DFT results

With PBEsol, we obtain for HgAu2GeTe4 (I-42m) (+1% uniaxial strain along [100], other dimensions held) a lowest optical phonon at the zone centre (negative if imaginary) of 20.10 cm⁻¹.